Computed values

Task: estimate the r2SCAN result for a vanadium-on-tungsten substitution in TaWMo3 intermetallic (I4mm) (1/5 substitution).
Answer: lattice parameter a 3.169 Å, lattice parameter c 15.93 Å, ⟨d⟩ from the doped site to its 8 NNs 2.725 Å and relative change in mean atomic volume -0.623 %

Task: estimate the r2SCAN result for Ta substituting for Ni in Ni3C (R-3c) (4.17% Ta).
Answer: lattice parameter a 4.591 Å, lattice parameter c 12.91 Å, ⟨d⟩ from the doped site to its 2 NNs 2.101 Å and relative change in mean atomic volume 2.540 %

Q: What does r2SCAN give for La5Ge2Te (Fmmm)?
A: The lattice parameter a is 11.82 Å, the length of lattice vector b is 11.82 Å and the lattice parameter c is 14.06 Å.

Q: What does PBEsol give for a sheet of Sb3AsS6?
A: The lattice parameter a is 3.739 Å, the length of lattice vector b is 9.957 Å and the vertical height h between the lowest and highest atoms is 5.298 Å.

Q: What does r2SCAN give for a silicon-on-tin substitution (SiSn) in L12 Pt3Sn (Pm-3m) (1/8 substitution)?
A: The lattice parameter a is 4.008 Å, the ⟨d⟩ from the doped site to its 12 NNs is 2.778 Å and the relative change in mean atomic volume is -1.252 %.

Q: What does r2SCAN+rVV10 give for an indium-on-tungsten substitution (InW) (next to 2 S and 4 Se) in Ta2W2SSe7 (Pm) (1/8 substitution)?
A: The lattice parameter a is 5.865 Å, the length of lattice vector b is 3.399 Å, the lattice parameter c is 12.93 Å, the ⟨d⟩ from the doped site to its 6 NNs is 2.708 Å and the relative change in mean atomic volume is 1.870 %.

Q: What does rVV10 give for MoV4SSe9 (R3m)?
A: The lattice parameter a is 3.359 Å and the lattice parameter c is 95.14 Å.

Q: What does r2SCAN give for W3MoC2 (P2/m)?
A: The lattice parameter a is 7.041 Å, the length of lattice vector b is 3.017 Å and the lattice parameter c is 7.064 Å.